compound; space group; case; functional; remark; result
MgLaCu2P2; P-3m1, No. 164; -; N12; doubtful: it relaxed to a cell whose proportions differ from the given one's by over 8%; volume 16.2 Å³/atom
Pd2AgS3; P-3m1; -; optB88-vdW; -; formation energy -0.36 eV/atom
NbV2B6; P6/mmm; -; DFT-r2SCAN; -; phonon-limited resistivity at 300 K 12.0 μΩ cm
BiSbGeO5; Cm, No. 8; +1.6% uniaxial strain along [001]; AM05; -; calculated smallest direct gap 2.347 eV
HfMoNiSi2; I-4m2, No. 119; -; PET-OMat-S (machine-learned potential); -; formation energy -0.44 eV/atom
MgZn5S2Se4; Cm, No. 8; -; DFT (LDA); -; volume 21.4 Å³/atom
La2ZnGe; Fm-3m, No. 225; -; DFT-r2SCAN; -; "density of states within about 0.2 eV of the Fermi level 0.649 states/eV per atom; mean Fermi velocity 3.881 10⁵ m/s; Drude plasma energy (mean over directions) 3.854 eV; resistivity times mean free path, ρλ (mean over directions) 19.34 10⁻¹⁶ Ω m²"
RbKAgP; P2_1/m, No. 11; -; PET-MAD-S 1.6 (machine-learned potential); -; formation energy -0.43 eV/atom